HZO (HfZrO₄) (P2₁), Y_Zr, an ordered alloy by DFT-HSE06 -> distance of the Y atom from the lattice site, charge +1 0.08 angstrom
monoclinic Al₇BN₈ (Cm), Y_Al, an ordered alloy, on the 4b site with 4 N neighbours at a mean 1.90 Å by DFT-HSE06 (remark: this charge state isn't settled) -> distance of the Y atom from the lattice site, charge 0 0.19 angstrom